First-principles data

PET-OMAD-S (machine-learned potential) gives PtInAl2 (P-3m1) a bulk modulus K of 78 GPa.
Stillinger-Weber (force field) predicts that Cd3HgTe4 (P-43m) has a bulk modulus K of 43 GPa.
PET-OMat-S (machine-learned potential) predicts that Zr2CrSi6 (C222) has a bulk modulus K of 131 GPa.
r²SCAN predicts that MgAlSi (P4/nmm) has a bulk modulus K of 70 GPa.
GGA-PBE predicts that bcc iron (at 2 GPa) has a bulk modulus K of 207 GPa. When Fe (Im-3m) at ambient pressure is measured, the bulk modulus is 170 GPa (293 K).
PET-MAD-S 1.6 (machine-learned potential) predicts that In5PBiSb3 (R3m) has a bulk modulus K of 44 GPa.
r2SCAN+rVV10 gives 1T-platinum disulfide (P-3m1) a bulk modulus K of 50 GPa.
PBE+D3(BJ) gives Cs3P (Fm-3m) (at 2 GPa) a bulk modulus K of 24 GPa.